Computed values

## Ba2Lu2O5 (space group Ima2)
MACE-MPA-0 (machine-learned potential) results
G_Hill: 44.01 GPa
Hill Young's modulus EH: 114.2 GPa
ν (Hill average): 0.298
isotropic aggregate VP: 4.617 km/s
polycrystalline shear wave velocity: 2.478 km/s
Debye temperature from elastic constants: 313.6 K

## Sc2Zr3Co2 (space group C2/m)
PET-OMat-S (machine-learned potential) results
G_Hill: 30.08 GPa
Hill Young's modulus EH: 80.80 GPa
ν (Hill average): 0.343
isotropic aggregate VP: 4.652 km/s
polycrystalline shear wave velocity: 2.275 km/s
Debye temperature from elastic constants: 281.9 K

## La2ScInN (space group P4/mmm)
PET-OMat-S (machine-learned potential) results
G_Hill: 40.48 GPa
Hill Young's modulus EH: 102.5 GPa
elastic constant C11: 137.7 GPa
elastic constant C12: 24.82 GPa
elastic constant C13: 54.14 GPa
elastic constant C33: 115.0 GPa

## Fe3Ni5 (space group R-3m)
PET-OMat-S (machine-learned potential) results
G_Hill: 79.25 GPa
Hill Young's modulus EH: 205.2 GPa
elastic constant C11: 290.6 GPa
elastic constant C12: 124.8 GPa
elastic constant C13: 79.16 GPa
elastic constant C33: 351.2 GPa

## BaPtNiAl5 (space group Imm2)
PET-OMat-S (machine-learned potential) results
G_Hill: 42.71 GPa
Hill Young's modulus EH: 105.8 GPa
ν (Hill average): 0.239
isotropic aggregate VP: 4.719 km/s
polycrystalline shear wave velocity: 2.764 km/s
Debye temperature from elastic constants: 338.8 K

## Sb2Se2S (space group R3m)
vdW-DF-cx results
G_Hill: 27.39 GPa
Hill Young's modulus EH: 67.97 GPa
elastic constant C11: 96.72 GPa
elastic constant C12: 27.69 GPa
elastic constant C13: 28.36 GPa

## Nb2GeO6 (space group C2/c)
MACE-MPA-0 (machine-learned potential) results
G_Hill: 47.23 GPa
Hill Young's modulus EH: 121.2 GPa
ν (Hill average): 0.283
isotropic aggregate VP: 5.636 km/s
polycrystalline shear wave velocity: 3.102 km/s
Debye temperature from elastic constants: 434.2 K

## MgCd2Hg2Se5 (space group C2)
PET-MAD-S 1.6 (machine-learned potential) results
G_Hill: 14.55 GPa
Hill Young's modulus EH: 39.57 GPa
maximum zone-centre phonon frequency ω_max of the modelled cell: 294.2 cm^-1
configurational energy (I-4m2 ordering taken as zero): 3.130 meV atom⁻¹
ν (Hill average): 0.360
isotropic aggregate VP: 3.313 km/s